First-principles data

Sn3Si5C3Ge5 in Pm, Sb substituting for Ge (site 1 of 5), 1 in 10 by r²SCAN => lattice constant a 6.607 Å, lattice constant b 3.801 Å, lattice constant c 12.63 Å, mean distance from the doped site to its 4 nearest neighbours 2.520 Å, change in volume per atom 1.761 %
Sr2Au7Zn in P-4m2 by r²SCAN => lattice constant a 4.163 Å, lattice constant c 12.79 Å
monoclinic ordered Sn0.3Ge0.6Si0.1 in Cm, carbon replacing germanium (C_Ge) (site 2 of 6), on 1 of 18 sublattice sites by r²SCAN => lattice constant a 13.62 Å, lattice constant b 4.140 Å, lattice constant c 10.15 Å, mean distance from the doped site to its 4 nearest neighbours 2.080 Å, change in volume per atom -3.877 %
tetragonal MoTi5Zn4 in P4/mmm by r²SCAN => lattice constant a 3.175 Å, lattice constant c 15.31 Å
trigonal NbS (niobium monosulfide) in P-3m1, vanadium replacing niobium, on 1 of 18 sublattice sites by r²SCAN => lattice constant a 3.294 Å, lattice constant c 6.599 Å, mean distance from the doped site to its 6 nearest neighbours 2.465 Å, change in volume per atom -0.655 %
NaO2 in Pa-3 by r²SCAN => lattice constant a 5.382 Å, density 2.343 g/cm³, mean distance to the nearest neighbour 1.686 Å, shortest distance between two atoms 1.346 Å [experiment: a = 5.49 Å (β, pyrite type), density 2.21 g/cm³ (pyrite type (I), 298 K)]
MgSn2 in C2/m by GGA-PBEsol => lattice constant a 10.50 Å, lattice constant b 3.275 Å, lattice constant c 9.482 Å, density 5.902 g/cm³, mean distance to the nearest neighbour 3.056 Å, β of the conventional cell 115.4 °
hexagonal AgAlZr in P6_3/mmc, zinc replacing aluminum (Zn_Al), on 1 of 12 sublattice sites by r²SCAN => lattice constant a 4.557 Å, lattice constant c 6.179 Å, mean distance from the doped site to its 3 nearest neighbours 2.634 Å, change in volume per atom -0.600 %